crystal, case, functional, remark, base-10 logarithm of the product desorption rate constant in s⁻¹ at 250 °C, "base-10 logarithm of the reactive sticking coefficient, 250 °C"
methyl-functionalized amorphous SiO2 (model of SiOCH) with 2.8 Si-CH3/nm² and 1.4 OH/nm², "reaction C4H12NSi* + H2O → C4H13NOSi + H* at a full inhibitor layer of bis(dimethylamino)dimethylsilane (bound by SiMe2(NMe2)2 + H* → SiC4H12N* + C2H7N; 0.7 per nm²), in-plane cell area 1.45 nm², pressure of the gas 10 Pa", transition-state theory on r2SCAN+rVV10, this method missed its lab check on layers' densities and losses; one patch of a glass that a learned potential made; the slab may have a lower form, 11.1, -17.6